{"compound": "Ba2LaNbO6", "space_group": "C2/m", "system": "+2% uniaxial strain along [100]", "method": "PBEsol", "elastic strain energy [meV atom⁻¹]": 2.918, "applied uniaxial stress (σ > 0 for tension) [GPa]": 2.921}
{"compound": "MgLa2Y", "space_group": "P4mm", "system": "+1.6% biaxial strain in the (001) plane, other dimensions held", "method": "MACE-MPA-0 (machine-learned potential)", "elastic strain energy [meV atom⁻¹]": 3.493, "average of the two in-plane principal stresses (tension taken as positive) [GPa]": 1.044}
{"compound": "GeBi4Te7", "space_group": "P-3m1", "system": "-2.4% uniaxial strain along [11-20]", "method": "rVV10", "elastic strain energy [meV atom⁻¹]": 3.140, "applied uniaxial stress (σ > 0 for tension) [GPa]": -1.212}
{"compound": "Cu2ZnGeS3Te", "space_group": "Cm", "system": "+1.5% shear strain between [001] and [010]", "method": "r2SCAN", "elastic strain energy [meV atom⁻¹]": 0.549, "τ [GPa]": 0.576}
{"compound": "K₂TlCl₃", "space_group": "Immm", "system": "+1.5% (100) biaxial strain, out-of-plane dimension fixed", "method": "LDA", "elastic strain energy [meV atom⁻¹]": 2.390, "average of the two in-plane principal stresses (tension taken as positive) [GPa]": 0.848}
{"compound": "Ag₂TlBiCl₆", "space_group": "R3", "system": "biaxially strained by +3% in the (0001) plane", "method": "r²SCAN+SOC", "elastic strain energy [meV atom⁻¹]": 4.104, "average of the two in-plane principal stresses (tension taken as positive) [GPa]": 0.794}
{"compound": "AlSCl", "space_group": "P3m1", "system": "+0.5% uniaxial strain parallel to [11̄00]", "method": "PET-OMAD-S+D3(BJ) (machine-learned potential)", "elastic strain energy [meV atom⁻¹]": 0.129, "applied uniaxial stress (σ > 0 for tension) [GPa]": 0.386}
{"compound": "GaAl₂N₃", "space_group": "Imm2", "system": "biaxially strained by +1% in the (001) plane", "method": "PET-MAD-S 1.6+D3(BJ) (machine-learned potential)", "elastic strain energy [meV atom⁻¹]": 1.893, "average of the two in-plane principal stresses (tension taken as positive) [GPa]": 2.800}